DFT results

* amorphous InGaZnO_x (In/Ga/Zn molar ratio 2/3/1), O atom (bonded to 1 In and 2 Ga; 3.81 Å from the defect) at interstitial H (charge +1; as a hydroxyl; nearest metals Ga at 2.3 Å, Zn at 2.5 Å, In at 2.6 Å, Ga at 3.0 Å and In at 3.2 Å): r2SCAN (remark: such values missed their lab check; a learned potential made the glass) quadrupole coupling C_Q of ¹⁷O 5.47 MHz, field-gradient asymmetry η 0.28
* amorphous InGaZnO_x (In/Ga/Zn molar ratio 4/1/1), O atom (bonded to 3 In at 2.05 to 2.14 Å), non-defective cell, melt-quench realization 5: HSE06 on r2SCAN geometries (remark: such values missed their lab check; a learned potential made the glass) quadrupole coupling C_Q of ¹⁷O 3.19 MHz
* amorphous ternary oxide containing indium and zinc in a mole ratio of 2 to 1, O atom (bonded to 2 In and 2 Zn at 1.95 to 2.22 Å), non-defective cell, melt-quench realization 8: HSE06 on r2SCAN geometries (remark: such values missed their lab check; a learned potential made the glass) quadrupole coupling C_Q of ¹⁷O 2.51 MHz
* amorphous InGaZnO_x (In/Ga/Zn molar ratio 3/1/1), O atom (bonded to 4 In; 3.88 Å from the defect) at an O vacancy (charge +2; the missing O was bonded to 1 In, 1 Ga and 1 Zn; nearest metals In at 2.1 Å, Ga at 2.1 Å, Zn at 2.4 Å, In at 3.2 Å and Ga at 3.3 Å): HSE06 on r2SCAN geometries (remark: such values missed their lab check; a learned potential made the glass; the sign means little, as η is near 1) quadrupole coupling C_Q of ¹⁷O 3.65 MHz